r2SCAN-L gives B20 OsSi a calculated Eg (direct) of 0.59 eV. In the lab, it shows a band gap of 0.34 eV (cubic FeSi type, 300 K).